With optB86b-vdW, we obtain for HfZr2O6 (hafnium zirconium oxide) (P-3m1, #164) a directionally averaged hole effective mass (harmonic mean) of 0.721 mₑ.